Cu3TaNbO8 (P1)
functional: r²SCAN
remark: not the ground state
K0: 122 GPa

orthorhombic zirconium niobium titanium germanide ZrNb₃Ti₂Ge₄ (Amm2, orthorhombic)
functional: SevenNet-0 (machine-learned potential)
K0: 154 GPa

tetragonal La₄YIn₅ intermetallic (P4/mmm, tetragonal)
functional: PET-OMat-S (machine-learned potential)
K0: 49 GPa

monoclinic VGe₂O₆ (C2/c, monoclinic)
functional: r²SCAN
K0: 93 GPa